Compound & Space group & Case & Functional & Remark & Substitution energy [eV] \\
\hline
B3As2Sb & I-4m2 & Ge-for-As substitution (Ge_As), substitution level 1/10 & DFT (PBEsol) & - & 0.78 \\
TiIrZnGa & F-43m & Cd-for-Ga substitution (Cd_Ga), substitution level 1/8 & MACE-MPA-0 (machine-learned potential) & - & 1.06 \\
WO3 & P4/nmm & Ga-for-W substitution (Ga_W), substitution level 1/8 & DFT (LDA) & doubtful: it includes the strain energy of another functional's geometry & 8.21 \\
Sr2Pd4CuGe3 & C222 & Au-for-Pd substitution (Au_Pd) (site 2 of 3), substitution level 1/12 & PET-OMat-S (machine-learned potential) & - & 0.59 \\
In4Ga2P5As & Cm & Se-for-P substitution (Se_P) (site 2 of 5), substitution level 1/15 & DFT (PBEsol) & doubtful & 0.29 \\
YScSe2 & R-3m & Te-for-Se substitution (Te_Se), substitution level 1/14 & r2SCAN+D3(BJ)-ATM & - & 1.19 \\
Be2SSe & I-42d & Br-for-S substitution (Br_S), substitution level 1/8 & SOGGA11 & - & 2.75 \\
Ta2AlC MAX phase & P63/mmc & Cu substituting for Al, 1 in 8 & PET-OMat-S (machine-learned potential) & - & 0.97 \\
YZnSn & P6_3/mmc & As-for-Sn substitution (As_Sn), substitution level 1/12 & DFT (PBEsol) & - & -0.17 \\
SrRuNiSi2 & I-4m2 & Pd-for-Ni substitution (Pd_Ni), substitution level 1/5 & DFT (PBEsol) & - & -0.51 \\
La2Pt3As & Fmmm & Zn-for-As substitution (Zn_As), substitution level 1/6 & SevenNet-0 (machine-learned potential) & - & 0.59 \\
MnAl6 & Cmcm & Au substituting for Mn, 1 in 4 & DFT (r2SCAN) & - & 0.66 \\
ScTaAl4 & F-43m & La-for-Sc substitution (La_Sc), substitution level 1/4 & DFT (r2SCAN) & - & 1.47 \\
1T-TiS2 & - & Au-for-Ti substitution (Au_Ti), substitution level 1/9 & r2SCAN+D3(BJ) & - & 5.98 \\
Y3RuO7 & C222_1 & Zr-for-Y substitution (Zr_Y) (6-fold site), substitution level 1/12 & hybrid DFT (HSE06) & not the ground state; doubtful: it includes the strain energy of another functional's geometry & -0.09 \\
Ca3SnF2 & Cmcm & Cd substituting for Ca (4-fold site), 1 in 12 & r2SCAN+D3(BJ) & - & 2.71 \\
USbBi & P4/nmm & Cd-for-Bi substitution (Cd_Bi), substitution level 1/8 & rVV10 & doubtful: it includes the strain energy of another functional's geometry & -0.11 \\
NbRhAs2 & Pnma & Co-for-Rh substitution (Co_Rh), substitution level 1/8 & DFT (r2SCAN) & - & 0.86 \\
Ge-III & - & substitutional Re (Re_Ge) (site 1 of 2), substitution level 1/48 & DFT (r2SCAN) & doubtful & 3.24 \\
hexagonal NbB2 & - & La-for-Nb substitution (La_Nb), substitution level 1/8 & optB88-vdW & doubtful: it includes the strain energy of another functional's geometry & 2.99 \\
Fe2Al3Si & Fd-3m & Ga substituting for Fe, 1 in 8 & MACE-MPA-0 (machine-learned potential) & - & 1.72 \\
Li7TaO6 & R3 & Na-for-Li substitution (Na_Li) (site 2 of 3), substitution level 1/14 & r2SCAN+D3(BJ)-ATM & doubtful: it includes the strain energy of another functional's geometry & 1.39 \\
β-HfMo2O8 & - & Zr-for-Hf substitution (Zr_Hf), substitution level 1/4 & DFT (PBEsol) & - & 0.10 \\
Bi2Sb2Se3Te3 & - & S-for-Se substitution (S_Se) (3-fold site) in a sheet, substitution level 1/6 & hybrid DFT (HSE06) & doubtful: it includes the strain energy of another functional's geometry & 0.19 \\